The reaction Al-O-H* + InMe3 → Al-O-InMe2* + CH4 (next cycle's ligand exchange; following O-H* + AlMe3 → O-AlMe2* + CH4 and then O-AlMe2* + H2O → O-AlMe(OH)* + CH4 and then O-AlMe(OH)* + H2O → O-Al(OH)2* + CH4; the grafted Al is bonded to one O and one OH of the surface) on α-cristobalite SiO2(101) with 4.9 single silanols per nm² (1.63 nm² cell) was studied in r2SCAN+rVV10 (remark: the reference surface relaxed to a lower form; the starting fragment isn't quite the equation's), where its In–O interatomic distance for the new bond in the product structure equals 2.29 Å.